DFT results

MgTiCu4In2 [P4/mmm], neutral In vacancy (site 1 of 2), 32-atom host supercell
functional: r²SCAN
density of states within about 0.4 eV of the Fermi energy: 0.372 states/eV per atom

Hf3Zr2TaN6 [P3m1], S dopant on a N site (site 5 of 6), 1 out of 24
functional: optB88-vdW
density of states within about 0.4 eV of the Fermi energy: 0.291 states/eV per atom

La3AlO [Pm-3m]
functional: LDA
density of states within about 0.4 eV of the Fermi energy: 0.595 states/eV per atom

Pt3Al [P4/mbm], Co substituting for Al, 1 in 8
functional: r²SCAN
density of states within about 0.4 eV of the Fermi energy: 0.593 states/eV per atom
spin polarization P close to the Fermi level: -7.54 %
largest on-site spin moment: 2.396 Bohr magnetons

Co3Ni5 [Cmmm]
functional: r²SCAN
density of states within about 0.4 eV of the Fermi energy: 0.908 states/eV per atom
spin polarization P close to the Fermi level: -70.14 %
largest on-site spin moment: 2.013 Bohr magnetons

NiV2Se6 [C2/m]
functional: HSE12s
density of states within about 0.4 eV of the Fermi energy: 0.153 states/eV per atom

PbTe3 [P4/nmm], Al dopant on a Pb site, 1 out of 8
functional: PBEsol
density of states within about 0.4 eV of the Fermi energy: 0.468 states/eV per atom

Pd4NiCuSn2 [Pmmm]
functional: HSE12s
density of states within about 0.4 eV of the Fermi energy: 0.298 states/eV per atom

CaCr2B6 [Immm], neutral Cr vacancy, 27-atom cell
functional: r²SCAN
density of states within about 0.4 eV of the Fermi energy: 0.330 states/eV per atom

YMnCrSi2 [I-4m2], Fe dopant on a Mn site, 1 out of 5
functional: r²SCAN
remark: doubtful
density of states within about 0.4 eV of the Fermi energy: 0.353 states/eV per atom
spin polarization P close to the Fermi level: -2.58 %
total spin magnetic moment of the cell: 3.002 Bohr magnetons
largest on-site spin moment: 3.409 Bohr magnetons

Ga2Al3N4P [R3m], neutral N vacancy (site 2 of 4), 30-atom host supercell
functional: LDA
density of states within about 0.4 eV of the Fermi energy: 0.146 states/eV per atom

MoSn3S4Te4 [Cm], neutral antisite Mo on the Te sublattice (3-fold site), 24-atom host supercell
functional: r²SCAN
density of states within about 0.4 eV of the Fermi energy: 0.359 states/eV per atom

Hf2ZrRhAu2Al3 [Amm2], neutral Hf-on-Al antisite (site 2 of 2), 36-atom cell
functional: PBEsol
density of states within about 0.4 eV of the Fermi energy: 0.522 states/eV per atom

NiAgCu2Al6 [Cm], neutral antisite Ag on the Al sublattice (site 3 of 6), 30-atom host supercell
functional: vdW-DF2
density of states within about 0.4 eV of the Fermi energy: 0.236 states/eV per atom

Ti6AlAs2 [P-62m], Cd dopant on an Al site, doped with 25% cadmium
functional: HSE06
density of states within about 0.4 eV of the Fermi energy: 0.447 states/eV per atom

orthorhombic perovskite CaVO3, Au dopant on a vanadium site, 1 out of 8
functional: r2SCAN+SOC
density of states within about 0.4 eV of the Fermi energy: 0.307 states/eV per atom